Simulation summary

r2SCAN+U gives orthorhombic MnGa2TeO8 (Cmmm) an elastic constant C44 of 113 GPa, an elastic constant C55 of 122 GPa and an elastic constant C66 of 46.8 GPa.

r2SCAN+U predicts that CuMnP2O7 (C2) has a hole effective mass along the b axis of 4.9 m_0, a hole effective mass at 13° from [101] of 12 m_0 and a hole effective mass at 10° from [10−1] of 33 m_0.

r2SCAN gives monoclinic Mg2Al5 (C2/c) a width of the energy range where the principal components of Re ε differ in sign of 0.00 eV and a mean interband ε″ (800–2500 nm) of 91.

r2SCAN+U gives tetragonal CuCd2F6 (P4_2/mnm) an atomic volume of 13.8 Å³/atom.

r2SCAN predicts that Sr2Zn4In3Ge (P-4m2) has an optical dielectric constant (real part, 633 nm) of -4.2 and an imaginary part of the dielectric function at 633 nm of 19.

r2SCAN+rVV10 predicts that Tl4PbCl6 (R-3c) has an average Bader volume per Tl atom of 31.7 Å³, an average Bader volume per Pb atom of 22.1 Å³ and an average Bader volume per Cl atom of 30.9 Å³.

r2SCAN predicts that SrAuZn2In (Imm2) has a calculated fundamental gap including spin–orbit effects of 0.00 eV.

r2SCAN predicts that cubic ZrCrCo4 (F-43m) has a plasma energy of 3.58 eV, a Fermi velocity v_F (rms) of 2.32 ×10⁵ m/s, a resistivity–mean free path product (ρλ) of 9.52 ×10⁻¹⁶ Ω m² and a transport spin polarization P_t of -12 %.